First-principles data

GFN1-xTB (tight binding) predicts that a Zr-for-Nb substitution (Zr_Nb) in NbWS₃Se (#156) (1 in 4) has an electronic density of states near the Fermi level (within about 0.4 eV) of 0.485 states/eV per atom. GGA-PBE predicts that a neutral Li interstitial in WCr3O8 (Cmmm) (24-atom cell) has an electronic density of states near the Fermi level (within about 0.4 eV) of 0.270 states/eV per atom, a spin polarization P close to the Fermi level of 60.99 %, a net magnetic moment of the simulation cell (spin only) of 16.56 μB and a largest local magnetic moment (spin contribution) of 2.545 μB. GGA-PBE predicts that TiNbO₄ (#65) (remark: doubtful) has an electronic density of states near the Fermi level (within about 0.4 eV) of 0.470 states/eV per atom. LAK predicts that Mg₂CuZnO₄ (#47) has an electronic density of states near the Fermi level (within about 0.4 eV) of 0.319 states/eV per atom.